DFT results

With r2SCAN + harmonic transition-state theory, we obtain for an O3≡Si• dangling bond near the SiO2/Si0.75Ge0.25(001) interface, with the Si0.75Ge0.25 pseudomorphically strained to Si (3.6 Å into the amorphous SiO2 from interface 2, total charge 0, reaction: Si-H + NH3 → Si-NH2 + H2) (remark: one path at one site in one model; the reactants have a lower arrangement; only H's modes are counted; no tunnelling; not checked against measurements) a k_H/k_D for the forward reaction at 125 °C of 4.9 and a k_H/k_D for the forward reaction at 400 °C of 2.7.

Calculations on a Si dangling bond (backed by three O) near the interface of SiO2 on Si(110) (4.3 Å into the amorphous SiO2 from interface 2, total charge 0, reaction: Si-H + HF → Si-F + H2) with r2SCAN + harmonic transition-state theory (remark: one path at one site in one model; the reactants have a lower arrangement; only H's modes are counted; no tunnelling; not checked against measurements) yield a k_H/k_D for the forward reaction at 125 °C of 3.6 and a k_H/k_D for the forward reaction at 400 °C of 2.4.